DFT results

oxygen vacancy in amorphous mixed Ga–Zn oxide, metal ratio Ga:Zn = 2:1, 168-atom supercell, sample 8 by r2SCAN (remark: a learned potential made the glass; not checked against measurements) -> mean energy over all O sites, relative to the most stable form found (charge +2, each only locally relaxed) 1.96 eV, standard deviation of the energy over all O sites (charge +2, each only locally relaxed) 0.80 eV